Compound & Space group & Theory & Mixing enthalpy with respect to Pa-3 RuSe$_2$ and Pa-3 IrSe$_2$ [meV/atom] \\
\hline
rhombohedral Ru$_3$IrSe$_8$ & R-3 & GGA-PBEsol & -12.08 \\